Simulation summary

* SrPt2Ga3 in P6/mmm: mBEEF E_f -0.76 eV/atom
* Rh2MnAl in P4/mmm: r²SCAN E_f -0.84 eV/atom
* NaLi2Ag3C6 in R32: PET-OMat-S+D3(BJ) (machine-learned potential) E_f 0.44 eV/atom
* Li3BiSe4 in Cmmm: rev-vdW-DF2 (remark: doubtful: it includes the strain energy of another functional's geometry) E_f -0.70 eV/atom
* In2Au4SbBi in Fmmm: r²SCAN (remark: doubtful: it includes the strain energy of another functional's geometry) E_f -0.11 eV/atom
* Ni3Sn in P63/mmc: HSE (remark: doubtful: it includes the strain energy of another functional's geometry) E_f -0.16 eV/atom; vs lab value: formation enthalpy -93.8 kJ/mol (LT, 298 K)
* Nb6RhNi in Pm-3: MS-B86bl E_f -0.20 eV/atom
* Pb4Sn2S2TeSe3 in C2: r2SCAN+SOC (remark: doubtful: it includes the strain energy of another functional's geometry) E_f -0.47 eV/atom
* SrSnTe2 in R-3m: DFT-LDA E_f -1.03 eV/atom
* MgHg3SeTe2S in Pm: GGA-PBEsol E_f -0.35 eV/atom
* Mg2Al2Se5 in P-3m1: rev-vdW-DF2 E_f -1.06 eV/atom
* HRhTe2 in Pmn21: r²SCAN (remark: doubtful: it includes the strain energy of another functional's geometry) E_f -0.19 eV/atom
* CuAg4In3 in P-6m2: r²SCAN E_f 0.11 eV/atom
* La2CoGe in R3m: AM05 (remark: doubtful: it includes the strain energy of another functional's geometry) E_f -0.45 eV/atom
* BaCa2Mg in Fm-3m: SCAN E_f 0.03 eV/atom
* NbPtSi in P63mc: r²SCAN E_f -0.66 eV/atom